Simulation summary

tetragonal Mg2Pt5Cu [#139], neutral copper-on-magnesium antisite, 32-atom cell, μi = μi(pure element)
functional: DFT-HSE06
remark: doubtful: it includes the strain energy of another functional's geometry
E_form: 2.00 eV

A15 V3Pd [Pm-3n], Cd substituting for Pd, 1 in 8
functional: DFT-HSE06
ΔE_sub: 2.06 eV

SrRu2O6 [P-31m], F substituting for O, 1 in 18
functional: MS1
net magnetic moment of the simulation cell (spin only): 3 Bohr magnetons
maximum spin magnetic moment on a single atom: 1.787 Bohr magnetons

In3AlN2As2 [Cm], (010) surface, 5.5 Å film
functional: DFT-r2SCAN
computed direct band gap: 0.788 eV

cubic LaYAgAl [#216], neutral silver-on-aluminum antisite, supercell of 32 atoms
functional: DFT-HSE06
density of states within about 0.4 eV of the Fermi energy: 0.647 states/eV per atom

Mg2VO4 [Fd-3m], Cl substituting for O, 6.25% Cl
functional: DFT (LDA)
density of states within about 0.4 eV of the Fermi energy: 0.380 states/eV per atom
spin polarization near the Fermi level: 97.82 %
net magnetic moment of the simulation cell (spin only): 5 Bohr magnetons
maximum spin magnetic moment on a single atom: 1.628 Bohr magnetons

orthorhombic PtSi [Pnma], (110) surface, 9.1 Å film
functional: MACE-MPA-0 (machine-learned potential)
surface energy: 1.44 J/m2

SrCuO2 [Cmcm], Si substituting for Cu, 1 in 8
functional: DFT-r2SCAN
density of states within about 0.4 eV of the Fermi energy: 0.174 states/eV per atom

CaAgGe2 [P21/m]
functional: HISS
computed VBM–CBM gap: 0.00 eV

Ga3Al2P4Sb [Imm2]
functional: DFT (LDA)
computed largest eigenvalue gap in the neighborhood of the Fermi level: 0.706 eV
computed energy gap between occupied and unoccupied states: 0.706 eV

Zr3TiMo4Ge4 [Pm]
functional: DFT-PBEsol
formation energy per atom: -0.61 eV/atom

tetragonal Ti3Cu2Ga(110) [#123], 7.9 Å thin film
functional: DFT-PBEsol
surface energy: 1.90 J/m2